DFT results

Calculations on the recoil ejection of Si from the surface of Si(100)-(2×1) with F-saturated dimers (1 F on each dimer Si) (Si given 13.61 eV along the outward surface normal, 4 Si-Si bonds to the rest of the surface, Δz = 2.71 Å below the highest atom, 1.18 nm² cell, 0 K, single run) with r2SCAN molecular dynamics yield a kinetic energy of the silicon atom's motion normal to the surface at 5.68 fs into the trajectory of 12.02 eV, a kinetic energy of the silicon atom's motion normal to the surface at 11.96 fs into the trajectory of 9.08 eV, a kinetic energy of the silicon atom's motion normal to the surface at 17.87 fs into the trajectory of 7.23 eV, a kinetic energy of the silicon atom's motion normal to the surface at 25.79 fs into the trajectory of 5.42 eV, a kinetic energy of the silicon atom's motion normal to the surface at 34.72 fs into the trajectory of 4.29 eV and a kinetic energy of the silicon atom's motion normal to the surface at 44.52 fs into the trajectory of 3.59 eV.